DFT results

[DFT-r2SCAN] VS2 (I-42d): reflectance at 58.4 nm by TDDFT = 11.3 %, reflectance at 30.4 nm by TDDFT = 0.07 %, depth of absorption at 58.4 nm by TDDFT = 14.9 nm, depth of absorption at 30.4 nm by TDDFT = 103.3 nm
[DFT-r2SCAN] WIrB4 (Pmma): reflectance at 58.4 nm by TDDFT = 45.4 %, reflectance at 30.4 nm by TDDFT = 0.97 %, depth of absorption at 58.4 nm by TDDFT = 5.6 nm, depth of absorption at 30.4 nm by TDDFT = 21.0 nm
[DFT-r2SCAN] W5Ir2B14 (Cmcm): reflectance at 58.4 nm by TDDFT = 45.8 %, reflectance at 30.4 nm by TDDFT = 0.83 %, depth of absorption at 58.4 nm by TDDFT = 5.7 nm, depth of absorption at 30.4 nm by TDDFT = 20.3 nm
[DFT-r2SCAN] W4Re3Ir (Im-3m): reflectance at 58.4 nm by TDDFT = 42.6 %, reflectance at 30.4 nm by TDDFT = 0.58 %, depth of absorption at 58.4 nm by TDDFT = 4.3 nm, depth of absorption at 30.4 nm by TDDFT = 15.9 nm
[DFT-r2SCAN] WRuOs (Ama2): reflectance at 58.4 nm by TDDFT = 40.4 %, reflectance at 30.4 nm by TDDFT = 0.72 %, depth of absorption at 58.4 nm by TDDFT = 4.1 nm, depth of absorption at 30.4 nm by TDDFT = 16.9 nm
[DFT-r2SCAN] MgBeSiS4 (I-4): reflectance at 58.4 nm by TDDFT = 9.9 %, reflectance at 30.4 nm by TDDFT = 0.21 %, depth of absorption at 58.4 nm by TDDFT = 20.1 nm, depth of absorption at 30.4 nm by TDDFT = 356.4 nm, depth of absorption at 30.4 nm over that at 58.4 nm = 17.8
[DFT-r2SCAN] VP2 (C2/m): reflectance at 58.4 nm by TDDFT = 37.7 %, reflectance at 30.4 nm by TDDFT = 0.17 %, depth of absorption at 58.4 nm by TDDFT = 12.6 nm, depth of absorption at 30.4 nm by TDDFT = 55.7 nm
[DFT-r2SCAN] MnScGaS4 (Pnma): reflectance at 58.4 nm by TDDFT = 8.5 %, reflectance at 30.4 nm by TDDFT = 0.30 %, depth of absorption at 58.4 nm by TDDFT = 18.1 nm, depth of absorption at 30.4 nm by TDDFT = 30.3 nm
[DFT-r2SCAN] K5Sr2O2 (P4/mmm): reflectance at 58.4 nm by TDDFT = 0.80 %, reflectance at 30.4 nm by TDDFT = 0.30 %, depth of absorption at 58.4 nm by TDDFT = 29.8 nm, depth of absorption at 30.4 nm by TDDFT = 58.3 nm
[DFT-r2SCAN] β-MnS (F-43m): reflectance at 58.4 nm by TDDFT = 7.3 %, reflectance at 30.4 nm by TDDFT = 0.13 %, depth of absorption at 58.4 nm by TDDFT = 16.9 nm, depth of absorption at 30.4 nm by TDDFT = 72.3 nm
[DFT-r2SCAN] V2S5 (Fdd2): reflectance at 58.4 nm by TDDFT = 6.9 %, reflectance at 30.4 nm by TDDFT = 0.05 %, depth of absorption at 58.4 nm by TDDFT = 17.3 nm, depth of absorption at 30.4 nm by TDDFT = 184.1 nm
[DFT-r2SCAN] Si3C4P (P-43m): reflectance at 58.4 nm by TDDFT = 43.8 %, reflectance at 30.4 nm by TDDFT = 0.88 %, depth of absorption at 58.4 nm by TDDFT = 8.8 nm, depth of absorption at 30.4 nm by TDDFT = 47.8 nm